Computed values

- three-coordinate oxygen vacancy neighboring niobium in a 5 nm HfO2 film with a 3.5 nm SiO2 underlayer: VASP (PBEsol, Makov-Payne) E_B -0.505 eV, memory window ΔV_th 3.12 V, log10 of the retention time in seconds 9.83, log10 of the erase time in seconds -1.36